{"formula": "fcc Cu Σ27(115)[1-10] symmetric tilt grain boundary with a solute In atom", "case": "most favorable segregation site, 1 solute per 1.00 nm²", "xc": "DFT-r2SCAN", "shortest In-Cu distance from the solute [Å]": 2.59, "Bader charge of the In solute [e]": 0.43, "Voronoi volume of the In solute [Å³]": 13.9}